First-principles data

Task: estimate the r²SCAN result for RbCd(CO3)F (space group P-6c2, no. 188) (remark: signs depend on the cell's orientation).
Answer: piezoelectric strain coefficient (d22) 0.5 pC/N

Task: estimate the r2SCAN + SOC result for valence-band holes in Ba3Hf2S7 (space group I4/mmm, no. 139) (remark: The undoped crystal's own electrons and holes change the coefficient by 10 μV/K or more up to 10¹⁸ per cm³ at 900 K, and the second set's often at heavier doping and lower temperature too. Those values hang on the gap, and on giving electrons and holes the same relaxation time. r2SCAN usually makes a gap too narrow. HSE06 gives these bands a gap of 1.49 eV).
Answer: Seebeck coefficient at 900 K (doping 1e+18 per cm³) 262 μV/K, Seebeck coefficient at 900 K (doping 1e+19 per cm³) 570 μV/K, Seebeck coefficient at 900 K (doping 1e+20 per cm³) 383 μV/K and Seebeck coefficient at 900 K (doping 1e+21 per cm³) 201 μV/K

Q: What does r²SCAN give for SrB2S4 (space group P2_1/c, no. 14)?
A: The electronic permittivity is 4.84, the ionic permittivity is 4.80, the refractive index is 2.20, the birefringence is 0.137, the reflectance below the gap is 0.141 and the electronic polarisability is 17.8 Å³ per formula unit.

Q: What does r2SCAN + SOC give for valence-band holes in BaSn2IF5 (space group Pmma, no. 51)?
A: The highest power factor over relaxation time (300 K) is 5.3 ×10¹⁰ W/(m K² s), the highest power factor over relaxation time (600 K) is 8.9 ×10¹⁰ W/(m K² s) and the highest power factor over relaxation time (900 K) is 12 ×10¹⁰ W/(m K² s).